According to r2SCAN+rVV10, the (001) surface of AgMgSn2Te4 (P2/m) (ending in half a plane of MgSn over Te) has a γ_surf of 0.55 J/m^2. According to r2SCAN with HSE06 band edges, an Ag interstitial (Ag_i) in 3R-ScAgO2 has a no. of unpaired e⁻ (charge +1) of 0.00, a no. of unpaired e⁻ (charge 0) of 1 and a no. of unpaired e⁻ (charge -1) of 0.00. At the HSE06 level, the (100) surface of orthorhombic ZnY2BaO5 (Pnma, orthorhombic) (terminated by 2 O, with Y beneath, from the bulk band edges) shows an E_vac − E_CBM of 0.37 eV. According to r2SCAN, the (010) surface of orthorhombic Rh3NiV2 (Cmmm, orthorhombic) (VRh-terminated, with VRh beneath) has a vacuum work function of 4.42 eV.